Calculated properties

We ran LAK on r2SCAN geometries on an O atom (bonded to 2 In and 1 Zn; 3.27 Å from the defect) at interstitial H (charge +1; as a hydroxyl; nearest metals Ga at 2.5 Å, In at 2.6 Å, In at 2.7 Å, In at 2.9 Å and Ga at 2.9 Å) in amorphous InGaZnO4 (a-InGaZnO4) (remark: such values missed their lab check; a learned potential made the glass; includes a lasting rearrangement of the glass) and found that its NQCC C_Q for ¹⁷O is 5.04 MHz.